According to transition-state theory on rev-vdW-DF2//r2SCAN+rVV10 (no better than guessing on published processes), the initial uptake of RuO4 with no inhibitor on Mo(110), with half a layer of O in threefold hollows (2×1) versus amorphous SiO2 with 4.1 OH per nm² (precursor pressure at the surface 10 Pa) (remark: this method missed its lab check on sticking probabilities; first steps on ideal surfaces, not a film's selectivity; one patch of a glass that a learned potential made; the limits are for a further step that takes 1 s or no time; the slab has a lower form; this approach missed its lab check on selectivity; uptake on O-covered Mo may be too high) has a lower limit of log10 of the uptake rate on O-covered Mo over that on SiO2 (150 °C) of 12.2, a lower limit of log10 of the uptake rate on O-covered Mo over that on SiO2 (250 °C) of 10.7, a lower limit of log10 of the uptake rate on O-covered Mo over that on SiO2 (350 °C) of 9.6, a upper limit of log10 of the uptake rate on O-covered Mo over that on SiO2 (150 °C) of 24.7, a upper limit of log10 of the uptake rate on O-covered Mo over that on SiO2 (250 °C) of 23.1 and a upper limit of log10 of the uptake rate on O-covered Mo over that on SiO2 (350 °C) of 21.9.